Computed values

crystal & case & method & Ge-F distance at the transition state (a bond that the reaction forms) [Å] & Ge-H distance at the transition state (a bond that the reaction forms) [Å] & F-H distance at the transition state (a bond that the reaction breaks) [Å] & Ge-Ge distance at the transition state (a bond that the reaction breaks) [Å] & lower bound on the transition state's imaginary frequency [cm-1] \\
\hline
Ge(100) 2×1 with each dimer SH-capped on one atom and H-capped on the other, the SH-capped atoms all on the same side of the row & etch step (*Ge)2(*GeH)Ge(SH) + HF(g) → (*Ge)2GeF(SH) + *GeH2 (HF breaking the Ge-Ge dimer bond), site atom Ge initially bonded to S (2.26 Å) and three Ge (2.45, 2.46, 2.50 Å), 1.28 nm² supercell & r²SCAN+rVV10 & 2.34 & 1.99 & 1.02 & 3.53 & 170 \\